DFT results

| crystal | system | functional | remark | initial-state ΔBE(Zn 1s) vs. the Zn mean in the defect-free film [eV] | initial-state chemical shift of the Zn 1s XPS binding energy from the same atom's defect-free value [eV] |
|---|---|---|---|---|---|
| amorphous InGaZnO4 | Zn atom (bonded to 4 O; 3.31 Å from the defect) at interstitial H (charge +1; as a hydroxyl; nearest metals Ga at 2.3 Å, Ga at 2.4 Å, Zn at 2.6 Å, Zn at 2.6 Å and Ga at 2.9 Å) | DFT (r2SCAN) | not checked against measurements; a learned potential made the glass; without the cell's charged background, about 0.2 eV higher per unit of positive charge; with the core hole its sign may differ | -0.08 | 0.01 |